DFT (r2SCAN) run on Al1 Nb1 O6 Ra2 (Fm3̄m, No. 225) finished: heat of formation = -3.08 eV/atom
DFT (r2SCAN) run on P1 Ru1 Zn1 (P4/nmm, No. 129) finished: heat of formation = -0.41 eV/atom
PBE+U run on iron(III) fluoride (Im3̄, No. 204) finished: heat of formation = -2.65 eV/atom; vs experiment: FeF3 (trigonal, R-3c): formation enthalpy -1042 kJ/mol
r2SCAN+rVV10 run on TlEuSe2 (R-3m) finished: heat of formation = -1.36 eV/atom